DFT results

formula, symmetry, functional, result
K2PdBr4, P4/mmm, r2SCAN+rVV10, bulk-to-shear modulus ratio 1.71; speed of sound (longitudinal) 2.69 km/s; shear-wave speed c_s 1.54 km/s; Debye-averaged speed of sound 1.71 km/s; θ_D 160 K; κ_min 0.32 W/mK
Rb3Na3MgBr8, R-3m, r2SCAN+rVV10 shifted to the HSE06 gap, long-wavelength refractive index 1.65; high-frequency dielectric constant 2.72; refractive index at 589 nm 1.67; static electronic birefringence 0.013; optical birefringence at 589 nm 0.014; ν_d 37
Mn2CrGa, Fm-3m, r²SCAN, bulk elastic modulus 94 GPa
La3Rh4Ga2Si2, Immm, r²SCAN, maximum ρλ over the transport axes 33.4 ×10⁻¹⁶ Ω m²; current spin polarisation P 4 %
Zn3FeO4, Amm2, r2SCAN+U, C44 53.8 GPa; C55 48.0 GPa; C66 8.8 GPa
La2Pd3GaAl4, P-4m2, r²SCAN, maximum ρλ over the transport axes 38.2 ×10⁻¹⁶ Ω m²
La2NiPt3In2, P3m1, r²SCAN, Pt 5d orbital occupancy per atom 9.0; occupied Pt 5d band centre relative to E_F -3.26 eV; In 5s orbital occupancy per atom 1.2; occupied In 5s band centre relative to E_F -6.32 eV; In 5p orbital occupancy per atom 2.1; occupied In 5p band centre relative to E_F -3.18 eV
Zr2Cu2In, P4/mbm, r²SCAN, average interband contribution to Im(ε) in the 800–2500 nm range 32
Rb3Lu(AsO4)2, P-3m1, r²SCAN, "m*_DOS (electrons) 0.43 m_e; effective density of states in the conduction band at 300 K 7.1e+18 cm^-3; CB1–CB2 separation 1.65 eV; m_h 3.9 m_e; m*_DOS,h 5.0 m_e; VB effective density of states at 300 K 2.8e+20 cm^-3"
Ba2Al6O11, Pnnm, r2SCAN shifted to the HSE06 gap, refractive index for 589 nm light polarised parallel to the a-axis 1.71; refractive index along the b axis at 589 nm 1.73; refractive index n_c at 589 nm 1.71
TaWFe4, F-43m, r²SCAN, "unsigned on-site spin magnetic moment (W, w/ SOC) 0.24 μB; unsigned on-site spin magnetic moment (Fe, w/ SOC) 2.48 μB; total spin magnetization with SOC 9.56 μB per formula unit"
YZrAs, P4/nmm, r²SCAN, V_zz at the Y nucleus -5.03 ×10²¹ V/m²; EFG asymmetry (Y) 0.00; V_zz at the Zr nucleus 1.33 ×10²¹ V/m²; EFG asymmetry (Zr) 0.00; absolute value of the nuclear quadrupole coupling constant of zirconium 5.66 MHz; highest ν_NQR(Zr) 1.70 MHz